Simulation summary

Task: estimate the HSE06+SOC result for p-type transport in barium oxychloride [No. 186] (remark: The holes are so heavy that they may hop rather than move in bands, which the calculation assumes).
Answer: highest power factor over relaxation time (300 K) 6.0 ×10¹⁰ W/(m K² s), highest power factor over relaxation time (600 K) 5.0 ×10¹⁰ W/(m K² s) and highest power factor over relaxation time (900 K) 3.9 ×10¹⁰ W/(m K² s)